| formula | space group | system | functional | result |
|---|---|---|---|---|
| Ge3C | P6_3mc | - | r2SCAN | ρ(300 K) 63.3 uOhm cm |
| LaNi2Ga | R-3m | - | PBEsol | calculated E_gap 0.00 eV |
| Si3C | C2/m | (001) plane strained biaxially by +0.75% | HSE06 | calculated E_gap 0.00 eV |
| BaZnO2 | Cmcm | - | M06-SX | calculated min. direct gap 4.149 eV |